Calculated properties

GGA-PBE predicts that monoclinic ThAsTe in No. 14 has a calculated density of 8.66 g/cm3, an E$_{compound}$ − E$_{competing}$ phases of 13 meV per atom, a cohesive energy of 5.06 eV atom⁻¹ and a Fermi-level density of states of 0.20 per eV per atom. r²SCAN gives hexagonal K$_2$Nb$_3$Tc$_3$Se$_6$ in No. 174 a calculated density of 5.63 g/cm3 and a cohesive energy of 4.87 eV atom⁻¹.